Simulation summary

According to DFT (r2SCAN), an O atom (bonded to 1 In and 3 Zn; 3.88 Å from the defect) at an O vacancy (charge +2; the missing O was bonded to 2 In and 2 Zn; nearest metals Zn at 1.9 Å, Zn at 2.3 Å, In at 2.3 Å, In at 3.0 Å and Zn at 3.3 Å) in low-density amorphous structure of InGaZnO$_{4}$ at 4.75 grams per cubic centimetre (remark: not checked against measurements; a learned potential made the glass; the structure isn't a minimum in HSE06; includes a lasting rearrangement of the glass; without the cell's charged background, about 0.2 eV higher per unit of positive charge; with the core hole its sign may differ) has an initial-state chemical shift of the O 1s binding energy from its mean in the defect-free film of 0.37 eV and an O 1s binding energy shift in the initial-state approximation, relative to the same atom without the defect of -0.03 eV.